GGA-PBEsol gives W4MoCAs4 (P3m1, No. 156) (-2.25% (11-20) biaxial strain) a computed band gap of 0.0 eV.